DFT results

ZrTiSe2S2 in Cm, 1:1 superlattice
functional: r2SCAN+D3(BJ)
mean separation ⟨d⟩ between selenium and its 3 closest neighbors: 2.627 angstrom
mean separation ⟨d⟩ between sulfur and its 3 closest neighbors: 2.486 angstrom